Relaxed structures from a DFT study of an N vacancy near the interface of SiO2 on GaN(1-100)

They can include metastable forms and reference structures, such as a clean host or a free molecule. Learned potentials proposed many of the starting structures, and made any amorphous part.

A periodic cell (Ga80H4N79O70Si35, charge +2, net moment 1 μB), relaxed in r2SCAN:
268
Lattice="12.7344 0 0 0 10.3688 0 -0.7418 0.9081 25.2844" pbc="T T T"
N 10.893 4.704 0.404
Ga 10.905 2.734 0.57
N 4.572 4.842 0.623
Ga 10.935 7.943 0.617
Ga 1.395 8.048 0.581
N 10.854 9.893 0.634
N 1.466 10.035 0.59
Ga 1.407 2.799 0.66
N 7.711 4.613 0.689
N 1.397 4.752 0.652
Ga 7.732 8.022 0.666
Ga 4.596 2.887 0.783
Ga 4.554 8.067 0.785
N 4.623 10.017 0.821
Ga 7.73 2.703 0.925
N 7.699 9.987 0.894
Ga 12.478 5.429 1.43
Ga 12.522 0.246 1.456
Ga 9.335 5.362 1.512
N 12.514 2.193 1.561
Ga 6.171 5.429 1.632
Ga 2.97 5.482 1.57
N 9.343 7.312 1.603
N 12.548 7.379 1.575
Ga 9.348 0.218 1.697
Ga 2.987 0.288 1.669
N 2.981 2.238 1.674
N 9.407 2.159 1.715
N 2.917 7.423 1.667
N 6.161 7.374 1.678
Ga 6.15 0.272 1.821
N 6.112 2.209 1.826
N 12.505 4.794 3.335
Ga 12.512 2.83 3.386
N 2.97 4.818 3.428
N 9.345 4.782 3.407
Ga 9.322 7.981 3.412
Ga 12.53 8.025 3.383
N 12.528 9.981 3.361
Ga 9.363 2.829 3.498
Ga 2.975 2.861 3.482
N 6.152 4.81 3.488
Ga 2.96 8.038 3.47
Ga 6.157 8.008 3.504
N 9.352 9.933 3.517
N 2.965 9.989 3.495
Ga 6.149 2.86 3.591
N 6.149 9.955 3.607
Ga 10.965 0.244 4.338
Ga 1.351 0.267 4.334
Ga 1.351 5.425 4.304
Ga 10.942 5.413 4.306
Ga 7.768 0.239 4.44
Ga 4.543 0.26 4.447
N 1.356 2.216 4.371
N 7.776 2.195 4.445
N 10.962 2.191 4.4
Ga 4.549 5.448 4.388
Ga 7.765 5.427 4.375
N 1.342 7.382 4.403
N 4.536 7.396 4.426
N 7.765 7.375 4.418
N 10.957 7.368 4.358
N 4.536 2.212 4.456
Ga 10.793 8.078 6.103
Ga 1.377 2.813 6.202
Ga 10.926 2.807 6.22
N 1.371 4.804 6.179
N 4.557 4.808 6.236
N 7.764 4.798 6.228
N 10.928 4.798 6.183
Ga 7.732 8.023 6.245
Ga 1.496 8.079 6.159
N 1.366 9.987 6.212
N 10.953 9.975 6.217
Ga 7.76 2.842 6.261
Ga 4.559 2.852 6.265
Ga 4.566 8.032 6.255
N 4.544 9.976 6.273
N 7.761 9.969 6.274
N 2.951 2.209 7.149
Ga 12.517 5.222 7.13
Ga 2.963 5.433 7.144
Ga 2.967 0.261 7.177
Ga 9.344 0.257 7.17
N 6.163 2.207 7.165
N 9.355 2.206 7.184
N 12.518 2.202 7.158
Ga 6.165 5.43 7.154
Ga 9.345 5.42 7.158
N 2.933 7.392 7.211
N 6.146 7.384 7.175
N 9.38 7.38 7.162
Ga -0.206 10.608 7.159
Ga 6.151 10.621 7.166
Ga -0.223 2.822 9.001
Ga 9.338 2.847 9.031
Ga 2.97 2.85 8.978
Ga 6.168 2.851 8.999
N -0.217 4.822 8.988
N 2.955 4.809 8.971
N 6.174 4.804 8.992
N 9.359 4.8 8.996
Ga 6.149 8.029 9.019
Ga 9.37 8.041 8.999
N -0.198 9.981 9
N 2.959 9.986 8.997
N 6.149 9.976 8.985
N 9.358 9.987 8.992
Ga 2.972 8.049 9.076
Ga -0.153 8.116 9.345
N 1.373 2.196 9.869
N 4.567 2.196 9.869
Ga 4.567 5.449 9.888
Ga 7.767 5.415 9.949
Ga 1.389 5.458 9.927
N 7.777 7.37 9.861
Ga 4.563 10.607 9.925
Ga 7.733 10.637 9.891
Ga 10.925 10.635 9.937
N 7.745 2.222 9.956
N 10.934 2.218 9.95
Ga 10.92 5.414 9.971
N 4.553 7.4 9.983
N 10.956 7.375 9.962
Ga 1.411 10.613 9.969
N 1.43 7.404 10.11
Ga 1.378 2.88 11.664
Ga 4.555 2.853 11.678
N 1.358 4.84 11.724
N 4.56 4.811 11.683
Ga 7.773 8.042 11.66
N 4.532 9.966 11.735
N 7.725 9.986 11.68
N 10.95 9.959 11.736
Ga 7.711 2.842 11.83
Ga 10.942 2.86 11.808
N 7.788 4.783 11.799
N 10.91 4.807 11.808
Ga 10.948 8.013 11.837
N 1.383 9.938 11.774
Ga 4.578 8.034 11.866
Ga 1.44 8.032 12.125
N 2.953 2.232 12.527
N -0.163 2.154 12.621
N 6.251 7.338 12.613
Ga 9.32 10.594 12.618
N 6.09 2.145 12.722
N 9.337 2.156 12.655
Ga 2.989 5.417 12.671
Ga 6.147 5.384 12.668
N 9.315 7.422 12.665
Ga -0.203 10.561 12.723
Ga 2.971 10.628 12.744
Ga 6.136 10.554 12.685
Ga -0.212 5.373 12.777
Ga 9.336 5.439 12.834
N -0.241 7.326 12.93
N 3.1 7.373 13.124
H 9.363 2.431 13.641
Si 2.895 2.866 14.182
O 5.991 4.41 14.187
O 2.875 4.453 14.165
O 6.092 9.537 14.195
O 9.161 9.777 14.204
H 2.881 10.264 14.211
Si 0.033 2.759 14.269
Si 5.763 2.838 14.341
O -0.19 4.341 14.266
Si 6.369 7.965 14.272
Si 9.212 8.182 14.285
O -0.216 9.612 14.281
O 9.472 5.017 14.59
Si 12.152 8.077 14.556
O 1.508 2.292 14.786
O 4.276 2.353 14.824
O 5.209 7.063 14.944
Si 3.635 7.479 14.932
O 7.825 7.593 14.901
O 10.603 7.753 14.956
O 11.642 1.911 15.051
O 6.686 2.133 15.42
O 3.7 8.921 15.698
O 0.171 7.373 15.779
O 2.848 6.442 15.873
Si 9.362 4.695 16.172
O 7.901 4.114 16.506
Si 11.367 2.274 16.608
O 10.389 3.527 16.602
Si 7.282 2.672 16.824
O 8.264 1.448 17.118
O 9.616 5.876 17.238
O 0.045 2.7 17.25
Si 3.9 9.177 17.313
O 10.785 1.011 17.419
Si 0.099 7.591 17.407
Si 2.787 6.416 17.514
O 0.399 9.172 17.575
O 2.792 10.305 17.665
O 1.245 6.591 17.965
O 3.633 7.717 17.982
O 5.293 9.64 18.015
O 6.304 2.912 18.065
Si 9.36 1.05 18.196
O 3.427 5.097 18.181
O 11.472 7.298 18.199
Si 1.432 9.998 18.493
Si 10.114 6.531 18.627
Si 0.427 2.51 18.812
O 9.029 9.997 18.801
O 0.808 0.973 19.086
O 1.63 3.482 19.126
O 8.926 7.488 19.149
O 9.39 2.216 19.322
O 4.139 2.772 19.349
Si 3.107 4.002 19.346
Si 5.726 2.541 19.518
Si 5.631 9.839 19.62
O 11.922 2.94 19.732
O 1.818 9.005 19.682
Si 8.547 8.881 19.848
O 6.042 1.009 19.878
O 10.435 5.578 19.921
O 6.936 8.966 20.062
Si 10.581 2.38 20.413
O 4.308 9.53 20.527
O 6.355 3.435 20.724
O 3.17 4.623 20.828
Si 2.906 8.751 20.826
O 10.895 0.898 20.948
O 3.266 7.195 20.875
O 8.16 5.326 21.153
O 5.482 5.858 21.223
O 9.42 9.08 21.22
Si 9.759 5.06 21.308
O 10.075 3.478 21.481
Si 6.678 4.799 21.522
Si 3.879 5.877 21.511
O 12.058 8.966 21.769
Si 10.715 9.895 21.779
O 2.07 9.121 22.152
O 10.345 5.749 22.695
Si 0.584 9.269 22.775
O 3.483 5.8 23.098
O 0.317 10.858 23.105
O 6.683 4.685 23.155
O 10.537 10.41 23.303
O 2.635 0.888 23.836
O 8.217 11.043 23.815
O 8.268 6.614 23.948
O 5.433 11.071 23.881
Si 9.876 6.464 24.073
O 5.629 6.839 24.144
O 0.542 8.412 24.149
Si 1.099 1.286 24.235
Si 6.893 5.859 24.231
Si 9.754 1.035 24.259
Si 4.035 6.631 24.349
O 10.104 2.599 24.353
O 0.788 2.849 24.352
O 10.452 7.917 24.356
H 7.052 8.735 24.446
Si 6.866 1.175 24.526
Si 4.035 1.306 24.483
O 4.083 2.901 24.534
O 3.46 8.107 24.519
O 6.964 2.747 24.651
H 0.691 6 24.969

A periodic cell (Ga80H4N79O70Si35, charge +3), relaxed in r2SCAN:
268
Lattice="12.7344 0 0 0 10.3688 0 -0.7418 0.9081 25.2844" pbc="T T T"
N 10.893 4.705 0.399
Ga 10.904 2.737 0.555
Ga 1.409 2.804 0.642
N 1.397 4.756 0.642
N 4.573 4.844 0.617
Ga 10.937 7.947 0.594
Ga 7.727 8.026 0.641
Ga 1.394 8.053 0.564
N 10.854 9.895 0.626
N 1.467 10.038 0.58
N 7.71 4.614 0.682
Ga 4.598 2.891 0.769
Ga 4.559 8.071 0.762
N 4.625 10.02 0.809
Ga 7.728 2.706 0.911
N 7.699 9.988 0.884
Ga 12.522 0.253 1.431
Ga 12.476 5.435 1.411
Ga 9.334 5.362 1.493
Ga 2.99 0.294 1.649
N 12.515 2.199 1.551
Ga 6.171 5.432 1.618
Ga 2.972 5.483 1.553
N 9.34 7.312 1.579
N 2.92 7.424 1.648
N 12.547 7.384 1.568
Ga 9.346 0.222 1.679
N 2.982 2.243 1.663
N 9.406 2.162 1.706
N 6.162 7.378 1.668
Ga 6.151 0.276 1.808
N 6.112 2.212 1.819
N 12.506 4.805 3.33
Ga 12.512 2.842 3.368
N 2.971 4.827 3.422
N 9.343 4.79 3.4
Ga 2.979 8.043 3.431
Ga 9.303 7.984 3.37
Ga 12.529 8.04 3.364
N 12.529 9.99 3.352
Ga 9.356 2.837 3.482
Ga 2.983 2.87 3.465
N 6.152 4.815 3.483
Ga 6.158 8.014 3.487
N 9.352 9.934 3.51
N 2.968 9.993 3.487
Ga 6.15 2.864 3.581
N 6.149 9.96 3.6
Ga 1.351 0.288 4.303
Ga 10.966 0.263 4.308
Ga 1.351 5.424 4.293
Ga 10.94 5.412 4.294
N 10.955 7.372 4.343
Ga 7.766 0.246 4.431
Ga 4.546 0.268 4.438
N 1.358 2.227 4.357
N 7.777 2.201 4.443
N 10.961 2.2 4.386
Ga 7.764 5.431 4.368
Ga 4.551 5.452 4.38
N 1.341 7.387 4.391
N 4.536 7.404 4.423
N 7.766 7.382 4.414
N 4.536 2.218 4.453
Ga 1.683 8.163 6.049
Ga 10.62 8.153 5.999
Ga 1.399 2.793 6.187
Ga 10.904 2.785 6.205
N 1.378 4.802 6.173
N 4.556 4.818 6.234
N 7.764 4.806 6.226
N 10.918 4.793 6.176
Ga 7.706 8.028 6.242
N 1.376 10.012 6.204
N 10.946 9.995 6.208
Ga 7.754 2.85 6.256
Ga 4.566 2.862 6.26
Ga 4.595 8.038 6.252
N 4.546 9.981 6.271
N 7.761 9.973 6.271
Ga 12.514 5.002 7.134
Ga 2.966 5.432 7.146
Ga 2.986 0.282 7.191
Ga 6.153 0.262 7.17
Ga 9.329 0.274 7.182
N 2.96 2.22 7.155
N 6.163 2.215 7.167
N 9.348 2.214 7.189
N 12.518 2.214 7.158
Ga 6.165 5.428 7.159
Ga 9.341 5.42 7.161
N 2.935 7.397 7.216
N 6.147 7.384 7.186
N 9.375 7.384 7.166
Ga -0.206 10.604 7.163
Ga -0.223 2.8 9.031
Ga 2.976 2.862 8.987
Ga 6.169 2.857 9.005
Ga 9.334 2.857 9.04
N -0.216 4.818 9
N 2.955 4.82 8.973
N 6.175 4.81 8.996
N 9.362 4.81 8.998
Ga 6.151 8.036 9.032
Ga 9.37 8.052 9.01
N -0.196 9.989 9.008
N 2.963 9.994 9.001
N 6.15 9.983 8.987
N 9.358 9.994 8.996
Ga 2.978 8.062 9.091
Ga -0.146 8.18 9.529
N 1.381 2.202 9.88
N 4.568 2.203 9.874
Ga 1.394 5.459 9.94
Ga 4.57 5.455 9.897
N 7.781 7.376 9.868
Ga 4.569 10.615 9.938
Ga 7.73 10.644 9.903
N 7.745 2.228 9.96
N 10.928 2.222 9.962
Ga 7.766 5.42 9.96
Ga 10.918 5.415 9.986
N 4.555 7.407 9.988
N 10.956 7.38 9.976
Ga 1.427 10.627 9.986
Ga 10.912 10.646 9.953
N 1.445 7.405 10.129
Ga 1.38 2.885 11.683
Ga 4.557 2.857 11.69
N 1.358 4.843 11.732
N 4.559 4.815 11.688
Ga 7.77 8.046 11.673
N 4.531 9.969 11.742
N 7.725 9.99 11.688
N 10.95 9.957 11.745
Ga 7.708 2.846 11.842
Ga 10.94 2.865 11.829
N 7.787 4.786 11.803
N 10.91 4.811 11.816
N 1.379 9.936 11.781
Ga 4.58 8.037 11.881
Ga 10.935 8.012 11.879
Ga 1.453 8.039 12.186
N 2.954 2.232 12.536
N -0.162 2.155 12.627
N 6.25 7.34 12.622
Ga 9.315 10.598 12.634
N 6.089 2.147 12.726
N 9.335 2.159 12.665
Ga 2.991 5.418 12.684
Ga 6.146 5.387 12.679
N 9.306 7.421 12.683
Ga -0.205 10.565 12.741
Ga 6.136 10.558 12.699
Ga -0.212 5.372 12.793
Ga 9.33 5.436 12.85
Ga 2.974 10.632 12.757
N -0.242 7.325 12.946
N 3.104 7.373 13.139
H 9.358 2.433 13.652
Si 2.895 2.865 14.195
O 5.988 4.41 14.191
O 2.87 4.451 14.172
O 6.088 9.536 14.202
O 9.158 9.778 14.215
H 2.874 10.25 14.219
Si 0.032 2.755 14.284
O -0.192 4.337 14.275
Si 6.366 7.965 14.286
Si 9.207 8.185 14.307
O -0.206 9.605 14.289
Si 5.764 2.838 14.352
O 9.469 5.006 14.596
Si 12.152 8.075 14.579
O 1.508 2.284 14.79
O 4.277 2.35 14.83
O 7.82 7.594 14.917
O 11.638 1.898 15.05
O 5.21 7.056 14.95
Si 3.638 7.476 14.956
O 10.601 7.756 14.968
O 6.692 2.127 15.419
O 3.704 8.921 15.708
O 0.172 7.362 15.792
O 2.848 6.436 15.885
Si 9.36 4.681 16.182
O 7.899 4.103 16.514
Si 11.362 2.255 16.612
O 10.385 3.508 16.599
Si 7.284 2.659 16.831
O 8.264 1.432 17.114
O 0.042 2.682 17.246
O 9.623 5.866 17.237
Si 3.901 9.176 17.327
O 10.781 0.989 17.416
Si 0.101 7.584 17.423
Si 2.789 6.41 17.53
O 0.401 9.167 17.576
O 2.792 10.303 17.672
O 1.247 6.583 17.979
O 3.634 7.714 17.989
O 5.296 9.637 18.022
O 6.302 2.893 18.068
Si 9.356 1.032 18.196
O 3.434 5.091 18.19
O 11.471 7.294 18.207
Si 1.43 9.995 18.498
Si 10.114 6.522 18.63
Si 0.425 2.502 18.811
O 9.023 9.981 18.803
O 0.804 0.966 19.092
O 1.628 3.477 19.115
O 8.923 7.473 19.152
O 9.389 2.203 19.316
O 4.137 2.756 19.349
Si 3.106 3.988 19.347
Si 5.723 2.526 19.523
Si 5.633 9.828 19.629
O 11.918 2.934 19.728
O 1.815 8.998 19.685
O 6.042 0.998 19.893
O 10.437 5.564 19.92
Si 8.544 8.866 19.851
O 6.934 8.951 20.071
Si 10.578 2.37 20.408
O 4.308 9.515 20.532
O 6.352 3.426 20.726
O 3.167 4.605 20.832
Si 2.905 8.739 20.825
O 10.893 0.889 20.946
O 3.255 7.18 20.873
O 8.159 5.32 21.15
O 5.478 5.851 21.22
O 9.419 9.067 21.222
Si 9.756 5.046 21.301
O 10.068 3.464 21.479
Si 6.675 4.793 21.515
Si 3.875 5.864 21.504
O 12.058 8.956 21.763
Si 10.714 9.885 21.771
O 2.072 9.112 22.154
O 10.341 5.736 22.692
Si 0.584 9.26 22.764
O 3.485 5.789 23.095
O 0.316 10.85 23.098
O 6.684 4.688 23.152
O 10.54 10.4 23.301
O 2.636 0.89 23.826
O 8.22 11.043 23.806
O 5.434 11.07 23.872
O 8.269 6.625 23.952
Si 9.877 6.462 24.059
O 5.63 6.845 24.145
O 0.539 8.404 24.143
Si 9.757 1.035 24.243
Si 1.099 1.287 24.216
Si 6.893 5.864 24.22
O 10.11 2.598 24.345
O 0.786 2.849 24.341
Si 4.035 6.63 24.336
O 10.465 7.91 24.349
H 7.045 8.744 24.421
Si 6.867 1.177 24.511
Si 4.038 1.31 24.466
O 4.088 2.903 24.524
O 3.455 8.104 24.507
O 6.967 2.748 24.642
H 0.691 6.006 24.959

A periodic cell (Ga80H4N79O70Si35, charge +3), relaxed in HSE06:
268
Lattice="12.7344 0 0 0 10.3688 0 -0.7418 0.9081 25.2844" pbc="T T T"
N 10.894 4.698 0.412
Ga 10.902 2.73 0.565
N 4.573 4.834 0.625
Ga 10.936 7.941 0.605
Ga 7.723 8.021 0.648
Ga 1.393 8.051 0.567
N 10.853 9.89 0.635
N 1.464 10.036 0.591
Ga 1.407 2.799 0.653
N 7.71 4.607 0.692
N 1.395 4.751 0.653
Ga 4.596 2.881 0.777
Ga 4.558 8.06 0.764
N 4.622 10.01 0.817
Ga 7.725 2.697 0.913
N 7.696 9.985 0.894
Ga 12.52 0.249 1.439
Ga 12.476 5.432 1.42
Ga 9.333 5.357 1.498
N 12.513 2.195 1.56
Ga 6.171 5.425 1.622
Ga 2.972 5.478 1.557
N 9.338 7.308 1.583
N 2.918 7.419 1.649
N 12.548 7.382 1.575
Ga 9.343 0.218 1.683
Ga 2.989 0.289 1.654
N 2.981 2.237 1.671
N 9.402 2.158 1.711
N 6.158 7.371 1.675
Ga 6.147 0.271 1.811
N 6.112 2.207 1.825
N 12.506 4.804 3.338
Ga 12.511 2.84 3.374
N 2.971 4.824 3.427
N 9.343 4.788 3.406
Ga 2.979 8.038 3.43
Ga 9.302 7.979 3.371
Ga 12.529 8.037 3.37
N 12.528 9.988 3.359
Ga 9.354 2.834 3.485
Ga 2.983 2.867 3.47
N 6.152 4.812 3.487
Ga 6.156 8.01 3.491
N 9.351 9.931 3.514
N 2.966 9.988 3.492
Ga 6.149 2.86 3.584
N 6.148 9.956 3.603
Ga 1.351 0.286 4.306
Ga 10.964 0.262 4.311
Ga 1.352 5.421 4.298
Ga 10.939 5.41 4.3
N 10.953 7.371 4.347
Ga 7.765 0.241 4.433
Ga 4.545 0.264 4.441
N 1.358 2.224 4.36
N 7.777 2.198 4.446
N 10.959 2.199 4.388
Ga 4.552 5.448 4.383
Ga 7.763 5.427 4.371
N 1.343 7.386 4.395
N 4.534 7.401 4.427
N 7.766 7.379 4.418
N 4.536 2.215 4.456
Ga 1.701 8.17 6.041
Ga 10.603 8.161 5.992
Ga 1.404 2.791 6.188
Ga 10.9 2.782 6.204
N 1.379 4.799 6.177
N 4.557 4.816 6.237
N 7.765 4.805 6.229
N 10.919 4.79 6.18
Ga 7.704 8.024 6.245
N 1.376 10.013 6.207
N 10.946 9.995 6.211
Ga 7.754 2.848 6.258
Ga 4.567 2.86 6.262
Ga 4.598 8.034 6.255
N 4.545 9.978 6.272
N 7.762 9.97 6.272
Ga 12.515 4.975 7.136
Ga 2.966 5.431 7.147
Ga 2.988 0.282 7.191
Ga 6.153 0.26 7.169
Ga 9.328 0.274 7.182
N 2.962 2.219 7.157
N 6.163 2.213 7.168
N 9.347 2.213 7.19
N 12.519 2.22 7.159
Ga 6.166 5.425 7.16
Ga 9.343 5.418 7.162
N 2.936 7.397 7.215
N 6.148 7.382 7.186
N 9.375 7.385 7.165
Ga -0.206 10.606 7.163
Ga -0.221 2.799 9.035
Ga 2.979 2.861 8.988
Ga 6.17 2.855 9.005
Ga 9.335 2.857 9.04
N -0.214 4.816 9.001
N 2.957 4.82 8.972
N 6.177 4.809 8.996
N 9.364 4.811 8.999
Ga 6.153 8.034 9.032
Ga 9.372 8.051 9.01
N -0.194 9.99 9.007
N 2.964 9.994 9
N 6.152 9.981 8.985
N 9.36 9.994 8.994
Ga 2.979 8.061 9.09
Ga -0.144 8.188 9.544
N 1.383 2.203 9.88
N 4.57 2.203 9.875
Ga 1.396 5.458 9.938
Ga 4.572 5.454 9.896
N 7.783 7.375 9.866
Ga 4.571 10.614 9.934
Ga 7.731 10.643 9.899
Ga 10.913 10.646 9.95
N 7.746 2.227 9.958
N 10.929 2.222 9.96
Ga 7.768 5.419 9.959
Ga 10.92 5.415 9.985
N 4.557 7.406 9.985
N 10.96 7.382 9.976
Ga 1.429 10.629 9.982
N 1.446 7.405 10.126
Ga 1.382 2.886 11.683
Ga 4.561 2.856 11.692
N 1.361 4.844 11.729
N 4.561 4.813 11.685
Ga 7.771 8.045 11.671
N 4.534 9.967 11.737
N 7.726 9.989 11.681
N 10.953 9.956 11.739
Ga 7.711 2.844 11.839
Ga 10.943 2.865 11.826
N 7.79 4.785 11.802
N 10.911 4.812 11.815
N 1.379 9.933 11.774
Ga 4.583 8.035 11.876
Ga 10.934 8.011 11.88
Ga 1.456 8.037 12.182
N 2.956 2.23 12.531
N -0.161 2.155 12.624
N 6.252 7.337 12.616
Ga 9.317 10.595 12.625
N 6.094 2.145 12.728
N 9.338 2.157 12.656
Ga 2.995 5.414 12.682
Ga 6.148 5.383 12.675
N 9.305 7.421 12.677
Ga -0.202 10.564 12.732
Ga 2.976 10.631 12.748
Ga 6.138 10.556 12.692
Ga -0.209 5.373 12.788
Ga 9.332 5.438 12.85
N -0.239 7.326 12.941
N 3.108 7.372 13.127
H 9.361 2.426 13.642
Si 2.897 2.86 14.188
O 2.872 4.443 14.164
O 5.982 4.404 14.181
O 6.092 9.531 14.189
O 9.155 9.776 14.203
H 2.872 10.243 14.214
Si 0.038 2.756 14.278
O -0.181 4.335 14.263
Si 6.368 7.964 14.277
Si 9.205 8.186 14.298
O -0.207 9.604 14.275
Si 5.762 2.836 14.352
O 9.467 5.027 14.6
Si 12.151 8.08 14.571
O 1.512 2.282 14.782
O 4.277 2.344 14.82
O 5.212 7.055 14.936
Si 3.644 7.479 14.942
O 7.821 7.598 14.909
O 11.646 1.909 15.049
O 10.601 7.764 14.952
O 6.678 2.141 15.437
O 3.716 8.919 15.698
O 0.163 7.375 15.789
O 2.847 6.442 15.863
Si 9.357 4.694 16.181
O 7.895 4.118 16.504
Si 11.358 2.269 16.606
O 10.38 3.518 16.583
Si 7.275 2.683 16.841
O 8.251 1.459 17.135
O 0.03 2.693 17.254
O 9.617 5.864 17.252
Si 3.902 9.167 17.318
O 10.769 1.001 17.396
Si 0.1 7.58 17.42
Si 2.788 6.407 17.506
O 0.4 9.156 17.594
O 2.788 10.29 17.652
O 1.248 6.578 17.957
O 3.634 7.704 17.97
O 5.288 9.629 18.026
O 6.303 2.934 18.08
Si 9.359 1.048 18.194
O 3.429 5.088 18.165
O 11.475 7.281 18.204
Si 1.439 9.988 18.496
Si 10.113 6.528 18.636
Si 0.433 2.5 18.809
O 9.027 9.996 18.795
O 0.815 0.965 19.076
O 1.642 3.468 19.101
O 8.931 7.492 19.15
O 9.418 2.209 19.319
Si 3.106 4.007 19.339
O 4.149 2.791 19.374
Si 5.731 2.546 19.531
Si 5.634 9.842 19.625
O 11.944 2.931 19.746
O 1.842 9.004 19.685
Si 8.549 8.884 19.844
O 6.042 1.012 19.869
O 10.434 5.582 19.932
O 6.941 8.973 20.063
Si 10.598 2.378 20.416
O 4.318 9.544 20.542
O 6.371 3.418 20.744
O 3.137 4.653 20.811
Si 2.92 8.765 20.839
O 3.294 7.218 20.918
O 10.902 0.903 20.966
O 8.163 5.318 21.159
O 5.479 5.829 21.23
O 9.423 9.087 21.212
Si 9.759 5.054 21.309
O 10.083 3.476 21.478
Si 6.685 4.787 21.528
Si 3.878 5.873 21.513
O 12.057 8.969 21.771
Si 10.714 9.896 21.777
O 2.067 9.143 22.151
O 10.334 5.734 22.707
Si 0.583 9.272 22.769
O 3.494 5.774 23.102
O 0.308 10.855 23.114
O 6.704 4.69 23.164
O 10.527 10.395 23.308
O 2.629 0.889 23.842
O 8.215 11.036 23.823
O 5.428 11.061 23.885
O 8.273 6.629 23.978
Si 9.878 6.456 24.076
O 0.548 8.414 24.143
Si 1.096 1.286 24.23
Si 6.899 5.863 24.233
O 5.63 6.833 24.159
Si 9.75 1.028 24.255
Si 4.037 6.614 24.345
O 10.101 2.587 24.36
O 0.784 2.845 24.354
O 10.473 7.896 24.369
H 7.025 8.746 24.422
Si 6.861 1.167 24.521
Si 4.033 1.301 24.477
O 4.084 2.891 24.537
O 3.459 8.084 24.516
O 6.953 2.736 24.648
H 0.689 5.996 24.97
